Simulation summary

## Rb2AgNbS4, (010) slab, approximately 14 Å thick, with O on the outermost S sites
HSE06 results
IP: 5.0 eV

## Ta2WMo2S10 (space group Cm, no. 8), two-dimensional structure, number of layers: 1
rVV10 results
work function Φ: 5.9 eV

## Cd3HgTe4 (space group Pmm2), Zn substituting for Cd (site 2 of 2), 1 in 12
r2SCANh results
computed largest eigenvalue gap in the neighborhood of the Fermi level: 1.262 eV
computed ε(lowest unoccupied) − ε(highest occupied): 1.262 eV
lab value: Cd0.75Hg0.25Te (alloy, F-43m): optical gap = 1.15 eV (film, electrodeposited as x = 0.72, annealed at 300 C with Hg loss, optical absorption)

## Ca2Pd2Bi (space group P4/mbm, no. 127)
PBEsol results
mean atomic volume: 22 Å³ per atom

## Mo2RuCu (space group P4mm), (110) surface, 4.5 Å film
MACE-MPA-0 (machine-learned potential) results
surface energy per unit area: 1.8 J/m²

## HfMoO4 (space group I41/amd, no. 141)
PBEsol results
computed largest eigenvalue gap in the neighborhood of the Fermi level: 0.688 eV
computed ε(lowest unoccupied) − ε(highest occupied): 0.688 eV

## Na3GaI4 (space group I4/mmm), (100) surface, 9.6 Å film
WC results
remark: doubtful: it includes the strain energy of another functional's geometry
surface energy per unit area: 0.1 J/m²

## MgPd6Zn5 (space group Cmmm, no. 65), neutral antisite magnesium on the zinc sublattice (MgZn) (site 3 of 3), vs. pure elements, 36 atoms/cell
HSE06 results
remark: doubtful: it includes the strain energy of another functional's geometry
formation energy: -0.3 eV

## V6MoFe (space group Pm-3, no. 200), neutral molybdenum monovacancy (v_Mo), 32 atoms/cell
PBEsol results
density of states N(E) averaged over approximately EF ± 0.4 eV: 1.155 states/eV per atom

## NbRhCuIn (space group F-43m, no. 216), hafnium on the niobium site (HfNb), 1-in-8 replacement
r2SCAN+SOC results
energy of substitution: -0.8 eV

## HfSeTe (space group C2/m, no. 12)
MS0 results
density of states N(E) averaged over approximately EF ± 0.2 eV: 0.079 states/eV per atom

## orthorhombic CuGeO3, chlorine on the oxygen site (ClO) (3-fold site), 1-in-24 replacement
rVV10 results
remark: not the ground state
total magnetization of the cell: 7 Bohr magnetons
largest local magnetic moment (spin contribution): 0.624 Bohr magnetons